Computed values

SnSi2 (space group P6/mmm) by DFT-PBE (remark: doubtful: it includes the strain energy of another functional's geometry) -> energy relative to the Cm structure 271.6 meV/atom
zinc metasilicate (space group Ibam) by revPBE+D3(BJ) (remark: doubtful: it includes the strain energy of another functional's geometry) -> energy relative to the Cm structure -90.98 meV/atom
ordered Mg0.5Zn0.5O (space group P3m1) by SevenNet-0 (machine-learned potential) -> energy relative to the Cm structure -2.97 meV/atom
wurtzite Si0.5Ge0.5 by DFT-r2SCAN -> energy relative to the Cm structure 5.14 meV/atom
6H-SiC (space group P63mc) by DFT-PBEsol (remark: doubtful: it includes the strain energy of another functional's geometry) -> energy relative to the Cm structure -579.1 meV/atom
Ta2O5 (space group Pmmn) by DFT-r2SCAN -> energy relative to the Cm structure -44.01 meV/atom
SiSn (space group F-43m) by DFT-PBEsol -> energy relative to the Cm structure 17.96 meV/atom
Cd4SeTe3 (space group R3m) by DFT-r2SCAN -> energy relative to the Cm structure -0.60 meV/atom
ordered CdSe0.5Te0.5 (space group P3m1) by revTPSS (remark: doubtful: it includes the strain energy of another functional's geometry) -> energy relative to the Cm structure 2.52 meV/atom
LiAgF2 (space group C2/m) by DFT-PBE (remark: doubtful: it includes the strain energy of another functional's geometry) -> energy relative to the Cm structure -35.63 meV/atom
Zn2SSe (space group R3m) by DFT-PBEsol -> energy relative to the Cm structure 6.03 meV/atom
zinc tin trioxide (space group R3c) by rigid-ion Morse (force field) -> energy relative to the Cm structure -247.7 meV/atom
germanium carbide (space group P-6m2) by revPBE (remark: doubtful: it includes the strain energy of another functional's geometry) -> energy relative to the Cm structure 825.3 meV/atom
ordered In0.5Al0.5Sb (space group P-4m2) by PET-MAD-S 1.6 (machine-learned potential) -> energy relative to the Cm structure -236.8 meV/atom
CuPt-ordered In0.5Ga0.5As (space group R3m) by PBE+D3(BJ) (remark: doubtful: it includes the strain energy of another functional's geometry) -> energy relative to the Cm structure 1.86 meV/atom
4H-zinc(II) sulfide, P63mc symmetry prior to optimization by DFT-PBEsol -> energy relative to the Cm structure 0.32 meV/atom
ordered Ga0.5Al0.5N (space group P3m1) by DFT-r2SCAN (remark: doubtful: it includes the strain energy of another functional's geometry) -> energy relative to the Cm structure 3.21 meV/atom
silicon dioxide (space group I41/amd) by MACE-MPA-0 (machine-learned potential) -> energy relative to the Cm structure 254.4 meV/atom
orthorhombic lanthanum yttriate (space group Pnma), relaxed from Pnma by LAK (remark: doubtful: it includes the strain energy of another functional's geometry) -> energy relative to the Cm structure -37.32 meV/atom
ordered InP0.5As0.5 (space group R3m) by rSCAN -> energy relative to the Cm structure 2.28 meV/atom
zinc-blende Sn0.5Ge0.5 by SCAN (remark: doubtful: it includes the strain energy of another functional's geometry) -> energy relative to the Cm structure -45.21 meV/atom
ordered In0.5Al0.5N (space group Pna21) by LAK (remark: doubtful: it includes the strain energy of another functional's geometry) -> energy relative to the Cm structure -80.05 meV/atom
CsCl-type CuZr by DFT-PBE (remark: doubtful: it includes the strain energy of another functional's geometry) -> energy relative to the Cm structure 22.95 meV/atom
tetradymite-type Bi2SeTe2 by PBE+D3(BJ) -> energy relative to the Cm structure -93.54 meV/atom